First-principles data

Q: What does r2SCAN+rVV10 give for the etch step (*O)SiF3 + CF4(g) → *OCF3 + SiF4(g) (CF4 breaking the last Si-O back bond; once the site has reacted with 2 HF) on amorphous SiO2 with 4.1 OH per nm² (at the Si that starts bonded to F at 1.56, F at 1.57, F at 1.57 and O at 1.60 Å, whose 1.60 Å bond breaks, 1.45 nm² cell) (remark: this method missed its lab check on barriers; one patch of a glass that a learned potential made; one site of one small amorphous model; the surface is metastable, as it has a lower form)?
A: The activation energy E_a with respect to the adsorbed reactant state is 2.78 eV, the E_TS (relative to separated reactants) is 2.47 eV, the E_a,rev (from adsorbed products) is 2.69 eV and the overall energy barrier (largest increase from any state to a subsequent one, including desorption) is 2.78 eV.

Q: What does CCSD(T)//ωB97X-D3(BJ) give for the gas-phase dissociative ionization e⁻ + HfCl3(NMe2) → HfCl3⁺ + NMe2 + 2 e⁻ (remark: not checked against measurements)?
A: The 0 K thermochemical threshold energy is 12.08 eV.

Task: estimate the r2SCAN-D4//ωB97X-D3(BJ) result for electron-impact ion-pair formation of Os⁺ and Cl⁻ from gas-phase OsCl (remark: not checked against measurements; includes a large, rough spin-orbit shift).
Answer: 0 K thermochemical threshold energy 8.62 eV

Q: What does r2SCAN on r2SCAN+rVV10 geometries give for the reaction Si-F + HBr → Si-Br + HF of one molecule with one Si-F bond in fluorinated silica glass (SiOF) at 7 at.% F (simulated as Si36F8O68) (r(Si–F) = 1.59 Å, one bond selected for low E_TS, attacked Si CN = 1 (F) + 3 (O), leaving F CN = 1 (Si)) (remark: the same calculation in r2SCAN+rVV10 missed its lab check on reaction energies; the glass is a bond-switching model)?
A: The reaction energy ΔE (from the isolated molecule and bare glass, byproduct released as gas, negative if favorable) is 0.77 eV.

Q: What does PBEsol + Landauer transport give for the junction of (111)-oriented fcc copper with (001)-oriented B20-phase PtAl (stacking from bottom to top, 17:4 coincidence cell, strain ≤ 1.9%, close-packed rows rotated by 6° from one crystal to the next) (remark: the same calculation in r2SCAN missed its lab check on sharp joins of pure metals; an idealized interface)?
A: The area-specific resistance is 6.32 fΩ m², the electron reflection coefficient R (mean), bottom Cu side incidence is 90.1 %, the mean electron reflection probability, upper PtAl side is 48.6 % and the Landauer G/A is 0.1097 ×10¹⁵ S/m².

Q: What does r2SCAN+rVV10 give for the reaction Zr-O + NH3 → Zr-NH2 + H-O of one molecule with one Zr-O bond in amorphous phase of ZrO2 (after reaction at a single typical 2.05 Å bond, target Zr originally 7-fold coordinated by O, leaving O 3-fold by Zr at 98° and 140° to the bond) (remark: a learned potential made the glass; other bonds change too; the attacked bond doesn't fully break)?
A: The partial charge of the attacked zirconium from Bader analysis is 2.66 e, the Bader charge q(O) of the leaving atom is -1.36 e, the Bader charge of the molecule-derived N is -1.45 e and the q_Bader(transferred H) is 0.62 e.

Task: estimate the PBE0-D3(BJ)//ωB97X-D3(BJ) result for the gas-phase dissociation AlCl2(SMe) → AlCl(SMe) + Cl (remark: not checked against measurements).
Answer: energy required to break the bond at T = 0 K 4.87 eV

Q: What does PBEsol give for the (9 9 -2) free surface of cubic tantalum (Ta) (space group Im-3m) (unreconstructed (110) vicinal) (remark: not checked against measurements)?
A: The surface energy γ is 2.77 J m-2.